Simulation summary

DFT (PBE) predicts that N<sub>2</sub>TaTi (No. 164) has a lattice constant a of 2.935 Å, a lattice constant c of 5.594 Å, a density of 10.22 g/cm³, a mean distance to the nearest neighbour of 2.183 Å and a shortest distance between two atoms of 2.168 Å.
DFT (PBEsol) predicts that Al<sub>2</sub>Ga<sub>2</sub>PSb<sub>3</sub> (No. 115) has a lattice constant a of 4.219 Å, a lattice constant c of 11.99 Å, a density of 4.589 g/cm³, a mean distance to the nearest neighbour of 2.566 Å and a mean distance from P to its 4 nearest neighbours of 2.454 Å.
PBE+D3(BJ) predicts that Nb substituting for Pt in 1T-PtSe2 (P-3m1) (under +2.4% of biaxial strain in the (0001) plane, 1 in 9) has a lattice constant a of 3.862 Å, a lattice constant c of 4.781 Å, a mean distance from the doped site to its 6 nearest neighbours of 2.635 Å and a change in volume per atom of 2.262 %.
DFT (PBE) predicts that MgPb (No. 166) has a lattice constant a of 3.562 Å, a lattice constant c of 14.68 Å, a density of 7.149 g/cm³, a mean distance to the nearest neighbour of 3.196 Å and a shortest distance between two atoms of 3.196 Å.
DFT (PBEsol) predicts that a (0001) film of Pb (with a thickness of about 12 Å) has a lattice constant a of 3.439 Å, a mean distance to the nearest neighbour of 3.385 Å and a height between the outermost atoms of 8.542 Å.
DFT (PBE) predicts that LuO<sub>3</sub>Y (No. 156) has a lattice constant a of 3.637 Å and a lattice constant c of 17.59 Å.
DFT (PBEsol) gives InN<sub>5</sub>SbSc<sub>5</sub> (No. 156) a lattice constant a of 3.518 Å and a lattice constant c of 18.19 Å.
r2SCAN meta-GGA predicts that the La<sub>Sr</sub> defect in O<sub>6</sub>Sr<sub>2</sub>TiZr (No. 87) (substituted fraction x = 1/8) has a lattice constant a of 5.651 Å, a lattice constant c of 8.128 Å, a mean distance from the doped site to its 12 nearest neighbours of 2.797 Å and a change in volume per atom of 0.217 %.
r2SCAN meta-GGA gives the Sr<sub>La</sub> defect in LaP<sub>2</sub>Ru<sub>2</sub> (No. 139) (substituted fraction x = 1/5) a lattice constant a of 4.027 Å, a lattice constant c of 11.02 Å, a mean distance from the doped site to its 16 nearest neighbours of 3.347 Å and a change in volume per atom of 0.614 %.
r2SCAN meta-GGA predicts that the Ba<sub>K</sub> defect in Cu<sub>4</sub>KSe<sub>3</sub> (No. 123) (substituted fraction x = 1/4) has a lattice constant a of 3.989 Å, a lattice constant c of 9.745 Å, a mean distance from the doped site to its 8 nearest neighbours of 3.401 Å and a change in volume per atom of -0.310 %.
DFT (PBEsol) gives BaFe<sub>2</sub>S<sub>4</sub> (No. 173) a lattice constant a of 5.981 Å and a lattice constant c of 10.95 Å.
r2SCAN meta-GGA predicts that a sheet of Ga<sub>2</sub>STe has a lattice constant a of 3.851 Å, a mean distance to the nearest neighbour of 2.470 Å, a height between the outermost atoms of 4.746 Å and a mean distance from Te to its 3 nearest neighbours of 2.607 Å.
DFT-LDA gives the P<sub>O</sub> defect (5-fold site) in GeO<sub>4</sub>Zr (No. 22) (25% P-doped, at a (110) biaxial strain of +1.5% (ordered structure's axes)) a lattice constant a of 5.765 Å, a lattice constant b of 5.443 Å, a lattice constant c of 10.35 Å, a mean distance from the doped site to its 5 nearest neighbours of 2.596 Å and a change in volume per atom of 9.691 %.
r2SCAN+rVV10 gives Sb substituting for Te (site 6 of 7) in W4SeTe7 (Cm) (1 in 14) a lattice constant a of 28.83 Å, a lattice constant b of 3.508 Å, a lattice constant c of 6.068 Å, a mean distance from the doped site to its 3 nearest neighbours of 2.759 Å and a change in volume per atom of -0.372 %.
DFT (PBE) gives S<sub>3</sub>Sb<sub>4</sub>Te<sub>3</sub> (No. 12) a lattice constant a of 20.97 Å, a lattice constant b of 4.134 Å, a lattice constant c of 7.154 Å, a density of 5.194 g/cm³, a mean distance to the nearest neighbour of 2.817 Å and a β of the conventional cell of 95.19 °.
DFT (PBE) gives Li3PS4 (I-42m) a lattice constant a of 5.594 Å, a lattice constant c of 10.22 Å, a density of 1.869 g/cm³, a mean distance to the nearest neighbour of 2.218 Å and a mean distance from S to its nearest neighbour of 2.070 Å.